Br6SnTl2V [P21/c, no. 14] by r²SCAN+U+rVV10 → energy above hull 41 meV/atom, density 5.69 g/cm³, formation energy with spin-orbit coupling -0.927 eV/atom
MgMnO6Te [P-31c, no. 163] by r²SCAN+U shifted to the HSE06 gap → refractive index at long wavelengths 2.07, electronic permittivity 4.29, refractive index at 589 nm 2.14, birefringence at long wavelengths 0.180, birefringence at 589 nm 0.204, Abbe number 22
In3MgSc12 [P4/mmm, no. 123] by DFT-r2SCAN → calculated band gap 0.00 eV
As2CsSe4 [P-1, no. 2] by DFT-HSE06 → calculated band gap 1.94 eV
AlMn3Y2 [R-3m, no. 166] by DFT-r2SCAN → mean spins with what they induce (Mn) 3.56 μB
B6Hf5 [Cmmm, no. 65] by DFT-r2SCAN → absorption of a small sphere in water (400 to 700 nm) 15 μm²/μm³, absorption of a small sphere in water (700 to 1350 nm) 7.8 μm²/μm³
RbIn2AcCl6 [R3] by r²SCAN+rVV10 shifted to the HSE06 gap → onset of direct absorption at 1 per μm 4.28 eV, calculated onset above band gap 0.13 eV, onset of direct absorption at 10 per μm 4.47 eV, direct absorption at 589 nm 0.00 per μm, efficiency of an ideal solar cell 0.5 μm thick by direct absorption 0.0 %
Mg8RhSn2 [Immm, no. 71] by DFT-r2SCAN → formation energy -0.22 eV/atom
Sc5Te3 [P63/mcm, no. 193] by DFT-r2SCAN → states at the Fermi level per eV per atom of its element (Sc 3d) 0.74, states at the Fermi level per eV per atom of its element (Te 5s) 0.008, states at the Fermi level per eV per atom of its element (Te 5p) 0.041
Co4MgO8 [C2/m, no. 12] by r²SCAN+U → electrons per atom (filled shells, Co 3d) 7.0, band centre from the valence band top (filled shells, Co 3d) -2.95 eV, electrons per atom (filled shells, O 2p) 4.9, band centre from the valence band top (filled shells, O 2p) -3.33 eV
ordered Cs0.5K0.5CoBr3 [C2/c, no. 15] by r²SCAN+U+rVV10 → nearest neighbours (Co–Br) 2.37 Å, nearest neighbours (K–Br) 3.16 Å, nearest neighbours (Cs–Br) 3.61 Å
Au4FrP2Rb [I-4m2, no. 119] by r²SCAN+rVV10 → electrons per atom (filled shells, Rb 4p) 6.0, band centre from the valence band top (filled shells, Rb 4p) -12.01 eV, electrons per atom (filled shells, Au 5d) 9.7, band centre from the valence band top (filled shells, Au 5d) -3.80 eV, electrons per atom (filled shells, P 3p) 4.2, band centre from the valence band top (filled shells, P 3p) -2.90 eV
Ca2GeRhSn [C2/m, no. 12] by DFT-r2SCAN → nearest neighbours (Rh–Ge) 2.45 Å, nearest neighbours (Rh–Sn) 2.78 Å, nearest neighbours (Ca–Ge) 3.00 Å, nearest neighbours (Ca–Rh) 3.04 Å
C6H4O2NI [P21] by r²SCAN+rVV10 → formation energy -0.01 eV/atom
La5RuAg4 [P4/mmm] by DFT-r2SCAN → mean spins with what they induce (Ru) 0.41 μB
BGaNb4 [P4/mcc, no. 124] by DFT-r2SCAN → electrons per atom (filled shells, Nb 4d) 4.1, band centre from the Fermi level (filled shells, Nb 4d) -2.08 eV, electrons per atom (filled shells, Ga 4s) 1.0, band centre from the Fermi level (filled shells, Ga 4s) -7.06 eV, electrons per atom (filled shells, Ga 4p) 2.3, band centre from the Fermi level (filled shells, Ga 4p) -2.92 eV
HfFeGe [P-62m] by DFT-r2SCAN → elastic constant (C11) 247 GPa, elastic constant (C12) 85.7 GPa, elastic constant (C13) 113 GPa, elastic constant (C33) 195 GPa, elastic constant (C44) 123 GPa
FeRuSb6 [C2/m], 121Sb Mössbauer spectrum by r²SCAN+rVV10 → mean isomer shift against InSb -0.61 mm/s
Ac2Cu2O5 [C2/m, no. 12] by DFT-r2SCAN → sizes of spin moments (with spin-orbit coupling, Cu) 0.46 μB
CuHo3Se7Si [P63, no. 173] by DFT-r2SCAN → distance to the next valence band 0.00 eV
BaF3 [Pmmn, no. 59] by DFT-r2SCAN → volume 16.7 Å³/atom
C30H39N3O7 [P1, no. 1] by r²SCAN+rVV10 → electrons per atom (filled shells, C 2p) 2.8, band centre from the valence band top (filled shells, C 2p) -4.71 eV, electrons per atom (filled shells, H 1s) 0.7, band centre from the valence band top (filled shells, H 1s) -5.16 eV, electrons per atom (filled shells, O 2p) 4.5, band centre from the valence band top (filled shells, O 2p) -3.47 eV
La3FeIn [Pm-3m] by DFT-r2SCAN → calculated band gap 0.00 eV
AgAl3Ga7 [P3m1, no. 156] by DFT-r2SCAN → electrons per atom (filled shells, Ag 4d) 9.7, band centre from the Fermi level (filled shells, Ag 4d) -5.64 eV, electrons per atom (filled shells, Ga 4s) 1.2, band centre from the Fermi level (filled shells, Ga 4s) -5.80 eV, electrons per atom (filled shells, Ga 4p) 2.0, band centre from the Fermi level (filled shells, Ga 4p) -4.13 eV
CaLa4Zn5 [P4/mmm, no. 123] by DFT-r2SCAN → magnetic moment 0.00 μB/atom
C18H12ClN5 [P-1, no. 2] by r²SCAN+rVV10 → volume 10.3 Å³/atom
CoIn5Pr [P4/mmm, no. 123] by DFT-r2SCAN → elastic constant (C11) 125 GPa, elastic constant (C12) 34.0 GPa, elastic constant (C13) 40.6 GPa, elastic constant (C33) 132 GPa, elastic constant (C44) 34.6 GPa, elastic constant (C66) 47.3 GPa
isokite (CaFMgO4P) by DFT-r2SCAN → bulk over shear modulus 2.22, longitudinal sound speed 7.10 km/s, transverse sound speed 3.77 km/s, mean sound speed 4.21 km/s, Debye temperature 558 K, minimum lattice thermal conductivity 1.6 W/(m K)
As2BaMg2 [Pnma, no. 62] by r²SCAN+rVV10 → electron mass (along b) 0.23 m_e, electron mass (along a) 0.70 m_e, electron mass (along c) 1.6 m_e
LiNaS5U2 [I4/m, no. 87] by r²SCAN shifted to the HSE06 gap → refractive index at long wavelengths 2.61, electronic permittivity 6.83, refractive index at 589 nm 2.89, birefringence at long wavelengths 0.437, birefringence at 589 nm 0.547, onset of direct absorption at 1 per μm 1.95 eV
Ca2ZnAl7 [P-4m2] by DFT-r2SCAN → bulk modulus 62 GPa
Ba2S6TiU [C2/m, no. 12] by r²SCAN+rVV10 → mean Bader basin volume (Ba) 26.8 Å³, mean Bader basin volume (U) 18.0 Å³, mean Bader basin volume (Ti) 9.2 Å³, mean Bader basin volume (S) 27.7 Å³